crystal	space group	system	functional	remark	m_e* [m₀]
GeSi13	Cm	-	LDA	doubtful	0.25
Na5H4F	R-3m	-	vdW-DF	-	0.54
PSF3	Pmn21, #31	under 2 GPa pressure	r²SCAN+D3(BJ)	-	0.64
ScInS2	P63/mmc	+0.5% biaxial strain in the (10-10) plane	r²SCAN+rVV10+SOC	-	0.42
Pb6Zn4Se2TeS7	Pm	-	r2SCAN	doubtful	0.47
C8H7ClO2Ru	P-1, #2	-	r²SCAN+D3(BJ)	doubtful	3.24
TiSn3O8	Immm	+2% biaxial strain in the (001) plane	PBEsol	-	0.33
GeBrF3	Cmc21	at 3 GPa	r²SCAN+D3(BJ)	-	0.52
CBrAs	R3m	-1.5% biaxial strain in the (0001) plane, other dimensions held	r²SCAN+D3(BJ)	doubtful	1.84
Rn	Fm-3m, #225	-	r²SCAN+D3(BJ)	-	0.32
Pb3S2Te	C2/m	C2/m order	r2SCAN	doubtful	0.17
Cs4Rb4ZnHgBi4	C2/m, #12	under 1 GPa pressure	r²SCAN+D3(BJ)	-	0.26
PtS	P42/mmc, #131	-1.5% isotropic strain within the (001) plane	LDA	doubtful: the gap is so narrow that the bands may be inverted	1.10
S8O	Pca21	at 2 GPa	rev-vdW-DF2	-	2.34
MgAl2PbO6	R3, #146	-	mBJ	-	0.47
Sc2O3	C2/m, #12	[001]–[010] shear strain: +3.6%	SOGGA11	doubtful	3.04
C8H2Cl4O4	C2/m, #12	under 1.5 GPa pressure	r²SCAN+rVV10	-	2.02
Mg2NiO3	Immm, #71	-	PBEsol	doubtful	1.40
Be2CuGaTe4	I-42m, #121	-	LDA	-	0.32
WSSe	P-6m2, #187	-0.5% isotropic strain within the (0001) plane	rev-vdW-DF2	doubtful	0.45
CaZn2O3	P3m1, #156	under 3 GPa pressure	LDA	-	0.24
Ca2CO4	Pnma, #62	-	r2SCAN	-	0.81
LiAgSr2Te2F2	P-4m2	-	LMBJ	-	0.36
Zr2SnS6	P-3m1, #164	(0001) biaxial strain, ε_∥ = -3.6%, ε_⊥ = 0	rev-vdW-DF2	-	0.43
MgZnSSe	R3m, #160	-	PBEsol	-	0.17
C24H20Si	P-421c, #114	-0.5% isotropic strain within the (110) plane	r²SCAN+D3(BJ)	-	1.81
Li5PTe	P4/mmm, #123	-	LDA	-	0.44
Sc2GeO5	C2/c, #15	-	SG4	-	0.87
Mg2ZrGeO6	R3, #146	-	r2SCAN	-	1.07
ZnHgSSe	P3m1	-1.5% biaxial strain in the (10-10) plane	PBEsol	doubtful: the gap is so narrow that the bands may be inverted	0.04
C8H32N4O16P4	I-4, #82	-	optB86b-vdW	-	1.06
MgZrCoIn	F-43m, #216	at the lattice parameters of MgZrIrIn	r2SCAN	-	1.38